r2SCAN meta-GGA predicts that a Mn interstitial defect in Nb (No. 229) (remark: not checked against measurements) has a solution energy (against bulk Mn) of 2.71 eV.
r²SCAN with a full core hole gives an O atom (neighbours Ga at 1.93 Å (which has 5 O), Ga at 2.04 Å (5 O), In at 2.28 Å (6 O), In at 2.32 Å (6 O)) in amorphous In-Ga oxide (In:Ga = 1:2) (defect-free, quenched sample 4, 1 eV broadening, energy scale calibrated to ZnO's measured peak) (remark: not checked against measurements; a learned potential made the glass) a peak cross-section of the O K-edge absorption (1st of 3 peaks) of 1.31 Mb, a peak cross-section of the O K-edge absorption (2nd of 3 peaks) of 0.84 Mb and a peak cross-section of the O K-edge absorption (3rd of 3 peaks) of 0.39 Mb.
r²SCAN+rVV10 predicts that the reaction SiMe3Cl → SiMe3* + Cl* (dissociative adsorption) on unpassivated monoclinic HfO2(-111) surface (1.31 nm² surface cell) (remark: the product has a lower form) has a zero-point correction to the reaction energy (from the separated reactants to the product) of 0.00 eV.
ωB97M-V//r²SCAN+rVV10 predicts that the reaction In* + N2H4(g) → In(N2H4)* at a top In atom (originally bonded to 6 F) on (01-12) InF3 surface (1.17 nm² surface cell) (remark: not checked against measurements) has a reaction energy of the ligand's uptake of -1.41 eV.